{"compound": "Y3PdCd3Ge2", "space_group": "P-62m", "method": "DFT-r2SCAN", "σ_abs/V for a small spherical nanoparticle in water at λ = 400–700 nm [μm²/μm³]": 12, "σ_abs/V for a small spherical nanoparticle in water at λ = 700–1350 nm [μm²/μm³]": 5.5}
{"compound": "BiInMoO6", "space_group": "P-31c", "method": "DFT-HSE06", "calculated energy gap [eV]": 1.64}
{"compound": "Ba3PtAg2", "space_group": "P2/m", "method": "DFT-r2SCAN", "bulk resistivity times mean free path along the axis where the product is largest [×10⁻¹⁶ Ω m²]": 42.2}
{"compound": "Pb3P4O13", "space_group": "P-1", "method": "DFT-r2SCAN", "elastic constant C44 [GPa]": 31.3, "elastic constant C55 [GPa]": 30.3, "elastic constant C66 [GPa]": 25.8, "elastic constant C14 [GPa]": 8.7, "elastic constant C15 [GPa]": 9.3, "elastic constant C16 [GPa]": 2.1}
{"compound": "Rb4Br3Cl", "space_group": "Pm-3m", "method": "r²SCAN+rVV10", "density-of-states mass of conduction electrons [m₀]": 0.39, "CB effective density of states at 300 K [cm⁻³]": 6.1e+18, "energy separation to the next conduction band [eV]": 1.02, "valence-band hole effective mass [m₀]": 3.2, "effective hole mass for density of states calculations [m₀]": 7.2, "hole effective density of states (Nv) at 300 K [cm⁻³]": 4.8e+20}
{"compound": "K3Ni2O4", "space_group": "P21/m", "method": "r²SCAN+U", "magnetic polarization J [T]": 0.081}
{"compound": "CaPt2O6", "space_group": "P-31m", "method": "DFT-r2SCAN", "electric field gradient (EFG) Vzz at calcium nuclei [×10²¹ V/m²]": -0.95, "ηQ(Ca)": 0.00, "magnitude of the Ca quadrupole coupling constant [MHz]": 0.939, "highest Ca NQR frequency [MHz]": 0.201, "electric field gradient (EFG) Vzz at oxygen nuclei [×10²¹ V/m²]": -10.0, "ηQ(O)": 0.67}
{"compound": "Ba2PdInO6", "space_group": "Fm-3m", "method": "DFT-r2SCAN", "unscreened plasma frequency [eV]": 1.34, "rms electron group velocity at EF [×10⁵ m/s]": 1.29, "resistivity–mean free path product (ρλ) [×10⁻¹⁶ Ω m²]": 37.0, "current spin polarization [%]": -100}
{"compound": "tetragonal Ba2CoSi2O7", "method": "r²SCAN+U", "number of 5p electrons per barium atom in filled states": 5.9, "occupied Ba 5p band center relative to the valence band maximum [eV]": -11.10, "number of 3d electrons per cobalt atom in filled states": 7.2, "occupied Co 3d band center relative to the valence band maximum [eV]": -2.54, "number of 3p electrons per silicon atom in filled states": 0.9, "occupied Si 3p band center relative to the valence band maximum [eV]": -4.72}
{"compound": "Li2CrV(PO4)2(OH)2", "space_group": "P-1", "method": "r²SCAN+U", "m* of holes at 17° from the a-axis [m₀]": 5.2, "m*h (5° off [101]) [m₀]": 9.6, "mh* normal to the ac plane [m₀]": 48}
{"compound": "NaSc(CN2)2", "space_group": "Pbcn", "method": "DFT-r2SCAN", "energy spacing of the two uppermost valence bands [eV]": 0.00}
{"compound": "YCrF5", "space_group": "P21/c", "method": "r²SCAN+U", "⟨q_Bader⟩(Y) [e]": 2.42, "⟨q_Bader⟩(Cr) [e]": 1.59, "⟨q_Bader⟩(F) [e]": -0.80}
{"compound": "C14H20CoN18S2", "space_group": "P-1", "method": "r²SCAN+rVV10", "elastic constant C24 [GPa]": -3.4, "elastic constant C25 [GPa]": -0.3, "elastic constant C26 [GPa]": -1.5, "elastic constant C34 [GPa]": -4.0, "elastic constant C35 [GPa]": 3.0, "elastic constant C36 [GPa]": -6.8}
{"compound": "SnBrCl", "space_group": "Pnma", "method": "r²SCAN+rVV10", "density-of-states mass of conduction electrons [m₀]": 1.8, "CB effective density of states at 300 K [cm⁻³]": 5.9e+19, "energy separation to the next conduction band [eV]": 0.00, "valence-band hole effective mass [m₀]": 1.4, "effective hole mass for density of states calculations [m₀]": 3.0, "hole effective density of states (Nv) at 300 K [cm⁻³]": 1.3e+20}
{"compound": "Zr2SnN", "space_group": "R-3m", "method": "DFT-r2SCAN", "Re εr at 633 nm wavelength": -2.8, "imaginary part of the dielectric constant at a wavelength of 633 nm": 15}
{"compound": "Cs3Rh2O4", "space_group": "Cmcm", "method": "DFT-r2SCAN", "number of 5p electrons per cesium atom in filled states": 5.9, "occupied Cs 5p band center relative to the valence band maximum [eV]": -9.01, "number of 4d electrons per rhodium atom in filled states": 7.5, "occupied Rh 4d band center relative to the valence band maximum [eV]": -2.42, "number of 2p electrons per oxygen atom in filled states": 5.0, "occupied O 2p band center relative to the valence band maximum [eV]": -3.67}
{"compound": "Ni5IrGe2", "space_group": "Pbam", "method": "DFT-r2SCAN", "unscreened plasma frequency [eV]": 1.97, "rms electron group velocity at EF [×10⁵ m/s]": 1.72, "resistivity–mean free path product (ρλ) [×10⁻¹⁶ Ω m²]": 24.9, "min. plasma freq. [eV]": 1.95, "ħω_p (max) [eV]": 2.01, "ρλ product along the best axis [×10⁻¹⁶ Ω m²]": 22.7}
{"compound": "Na2CuF6", "space_group": "P21/c", "method": "DFT-HSE06", "largest unsigned sphere-projected magnetic moment among copper sites [μB]": 0.55, "largest unsigned sphere-projected magnetic moment among fluorine sites [μB]": 0.19}
{"compound": "Sr15Pd5O24", "space_group": "C2", "method": "DFT-r2SCAN", "electron m* (∥ a) [m₀]": 3.3}
{"compound": "CdIr2O6", "space_group": "P-31m", "method": "DFT-r2SCAN", "magnetization M [Bohr magnetons per atom]": 0.00}
{"compound": "KCo2SbCl8", "space_group": "R-3", "method": "r²SCAN+U+rVV10 shifted to the HSE06 gap", "long-wavelength refractive index": 1.93, "high-frequency dielectric constant": 3.72, "index of refraction at 589 nm": 2.00, "Δn(λ → ∞)": 0.020, "birefringence value (Δn) at λ = 589 nm": 0.024, "νd": 17}
{"compound": "C14H26CuO20S2", "space_group": "P-1", "method": "r²SCAN+rVV10 shifted to the HSE06 gap", "long-wavelength refractive index": 1.64, "high-frequency dielectric constant": 2.68, "index of refraction at 589 nm": 1.66, "Δn(λ → ∞)": 0.236, "birefringence value (Δn) at λ = 589 nm": 0.260, "νd": 36}
{"compound": "Tl3TiBr7", "space_group": "Cm", "method": "r²SCAN+rVV10", "occupied Br 4p band center relative to the valence band maximum [eV]": -2.01}
{"compound": "PtIr2Te6", "space_group": "C2/m", "method": "r²SCAN+rVV10", "reflectance (λ = 450 nm) [%]": 54, "reflectance (λ = 550 nm) [%]": 49, "reflectance (λ = 633 nm) [%]": 47, "reflectance (λ = 650 nm) [%]": 47}